Computed values

With LDA, we obtain for AlSb2PTe5 [P-3m1] (P-3m1-type order, 33% pairs of dissimilar atoms) (remark: doubtful: it includes the strain energy of another functional's geometry) an energy difference ΔE with respect to the P3m1 ordered configuration of -0.065 meV per atom.
Calculations on InScYN3 [P-3m1] (P-3m1-type order, 0% pairs of dissimilar atoms) with PBEsol yield an energy difference ΔE with respect to the P3m1 ordered configuration of -8.473 meV per atom.
Calculations on HfSeTe [C2/m] (Cm-type order, 58% pairs of dissimilar atoms) with PET-MAD-S 1.6 (machine-learned potential) (remark: doubtful: it includes the strain energy of another functional's geometry) yield an energy difference ΔE with respect to the P3m1 ordered configuration of -4.169 meV per atom.
Calculations on NbZrN2 [R-3m] with PBE (remark: doubtful: it includes the strain energy of another functional's geometry) yield an energy difference ΔE with respect to the P3m1 ordered configuration of -11.96 meV per atom.
Calculations on NbSSe [P-3m1] with PET-OMat-S (machine-learned potential) (remark: doubtful: it includes the strain energy of another functional's geometry) yield an energy difference ΔE with respect to the P3m1 ordered configuration of 5.166 meV per atom.
With PBE, we obtain for AlInYN3 [P-3m1] (P-3m1-type order, 0% pairs of dissimilar atoms) an energy difference ΔE with respect to the P3m1 ordered configuration of -4.845 meV per atom.
With LDA, we obtain for Mo2S3Se [P-6m2] (remark: doubtful: it includes the strain energy of another functional's geometry) an energy difference ΔE with respect to the P3m1 ordered configuration of 2.264 meV per atom.
Calculations on Sn3S2Se4 [P-3m1] (P-3m1-type order, 33% pairs of dissimilar atoms) with HSE06 (remark: doubtful: it includes the strain energy of another functional's geometry) yield an energy difference ΔE with respect to the P3m1 ordered configuration of 0.380 meV per atom.